Calculated properties

Crystal & Space group & Theory & Heat of formation [eV/atom] \\
\hline
Na$_{2}$HgO$_{2}$ & Fddd, #70 & DFT (r2SCAN) & -1.15 \\